Simulation summary

crystal; symmetry; functional; result
triclinic C10H22Cl2N2O4; P-1; HSE06 hybrid DFT; "computed minimum vertical gap between the valence and conduction bands 6.63 eV; computed Eg (with SOC) 6.63 eV"
rhombohedral PbHgBr2; R-3m; r2SCAN+rVV10; "electric field gradient Vzz at Pb 4.32 ×10²¹ V/m²; electric field gradient asymmetry η at the lead nucleus 0.00; electric field gradient Vzz at Br 0.45 ×10²¹ V/m²; electric field gradient asymmetry η at the bromine nucleus 0.00; magnitude of e²qQ/h at the Br site 3.36 MHz; position of the highest-frequency peak in the bromine NQR spectrum 1.68 MHz"